bare TiN(100) vs. a-Al₂O₃, σ(OH) = 7.2 nm⁻², initial uptake of bis(ethylbenzene)molybdenum after the inhibitor bis(dimethylamino)dimethylsilane (100 Pa; a full layer wherever it stays), p_precursor = 10 Pa by transition-state theory on optB88-vdW//r2SCAN+rVV10 (no better than guessing on published processes) (remark: r2SCAN+rVV10 missed its lab check on sticking probabilities; first steps on ideal surfaces, not a film's selectivity; one patch of a glass that a learned potential made; the slab has a lower form; this approach missed its lab check on selectivity; uptake on TiN(100) is rough) => log₁₀ of the uptake selectivity ratio, TiN(100) over Al₂O₃, at 150 °C 8.2